Simulation summary

According to HISS, a (11-20) slab of Pt3Pd2Zn4 (space group P-3m1, No. 164) (film thickness 8.5 Å) (remark: doubtful: it includes the strain energy of another functional's geometry) has a surface energy per unit area of 1.47 J/m2.
According to SOGGA, a (010) slab of La3Pd2Sn4 (space group C2/m, No. 12) (film thickness 7.0 Å) (remark: doubtful: it includes the strain energy of another functional's geometry) has a surface energy per unit area of 1.17 J/m2.
According to MACE-MPA-0 (machine-learned potential), the (100) surface of Fe3RhPd2 (space group Cmmm) (7.5 Å film) has a surface energy per unit area of 1.79 J/m2.
At the DFT-HSE06 level, a (110) slab of Mn2Au3Al (space group P4mm, No. 99) (film thickness 7.1 Å) (remark: doubtful: it includes the strain energy of another functional's geometry) shows a surface energy per unit area of 0.83 J/m2.